First-principles data

Calculations on SiPN₃ (space group P2₁) (start: r²SCAN) with G₀W₀@r2SCAN yield a smallest direct quasiparticle gap from G0W0 on top of r2SCAN of 6.87 eV and a G₀W₀/r²SCAN gap difference E_g(direct) − E_g(fundamental) of 0.09 eV.
With r2SCAN, we obtain for mercury beryllium sulfide (HgBeS₂) (space group I-42d) a rigidity modulus of 35 GPa and a Young's modulus of elasticity of 91 GPa.
With r2SCAN, we obtain for intermetallic MnCo₈ (301) (space group I4/mmm) a surface energy γ of 2.38 J/m^2.
Calculations on Ca2PH (space group R-3m) with r2SCAN yield a magnetic moment of 0.00 μB/atom.